Calculated properties

When (dimethylamino)dimethyl(octyl)silane adsorbed on amorphous SiO2 surface bearing 4.1 OH groups per nm² (2.90 nm² cell) is calculated with HSE06-D3(BJ)//r2SCAN+rVV10 (remark: not checked against measurements; crowded by its periodic images; one patch of a glass that a learned potential made; the slab has a lower form), the molecular adsorption energy (negative if bound) is -1.47 eV.

When (ethylcyclopentadienyl)(pyrrolyl)ruthenium adsorbed on β-Si3N4(0001) with surface group densities of 6.0 nm⁻² (OH) and 6.0 nm⁻² (NH) (1.50 nm² cell) is calculated with HSE06-D3(BJ)//r2SCAN+rVV10 (remark: not checked against measurements; the slab has a lower form), the molecular adsorption energy (negative if bound) is -1.11 eV.

When tetrakis(dimethylamido)hafnium adsorbed on a full inhibitor layer of HCOOH (bound by HCOOH → CHO2* + ½ H2; 6.7 per nm²) on pristine Cu(111) (1.48 nm² cell) is calculated with optB88-vdW//r2SCAN+rVV10 (remark: not checked against measurements), the molecular adsorption energy (negative if bound) is -1.15 eV.

We ran rev-vdW-DF2//r2SCAN+rVV10 on bis(cyclopentadienyl)ruthenium adsorbed on bare W(110) (1.13 nm² cell) (remark: this method missed its lab check on desorption; crowded by its periodic images; the adsorbed molecule has a nearly broken bond) and found that its molecular adsorption energy (negative if bound) is -2.97 eV.

When tricarbonyl(2,3-dimethylbutadiene)ruthenium adsorbed on pristine (100) surface of TiN (1.16 nm² cell) is calculated with r2SCAN+rVV10 (remark: not checked against measurements), the molecular adsorption energy (negative if bound) is -1.79 eV.

We ran optB88-vdW//r2SCAN+rVV10 on (1,3-cyclohexadiene)(p-cymene)ruthenium adsorbed on a full inhibitor layer of acetylacetone (enol) (bound by Hacac → C5H7O2* + ½ H2; 2.5 per nm²), less one molecule per cell, on pristine Ru(0001) (1.57 nm² cell) (remark: not checked against measurements) and found that its molecular adsorption energy (negative if bound) is -1.19 eV.

When MoCl5 adsorbed on a full inhibitor layer of benzotriazole (bound by benzotriazole + OH* → C6H4N3* + H2O; 3.6 per nm²) on amorphous Al2O3 surface bearing 7.2 OH groups per nm² (1.11 nm² cell) is calculated with r2SCAN+rVV10 (remark: not checked against measurements; includes a rearrangement of the surface; one patch of a glass that a learned potential made; the slab has a lower form), the molecular adsorption energy (negative if bound) is -0.61 eV.

We ran rev-vdW-DF2//r2SCAN+rVV10 on H2 adsorbed on a full inhibitor layer of (dimethylamino)trimethylsilane (bound by SiMe3(NMe2) → SiC5H14N* + ½ H2; 2.0 per nm²) on bare Mo(110) (1.54 nm² cell) (remark: r2SCAN+rVV10 missed its lab check on layers' densities and losses) and found that its molecular adsorption energy (negative if bound) is -0.12 eV.